Task: estimate the PBEsol result for a neutral Si monovacancy (site 3 of 9) in SnGe₄Si₉ in R3m (42-atom simulation cell, with respect to the elemental phases).
Answer: defect formation energy 3.14 eV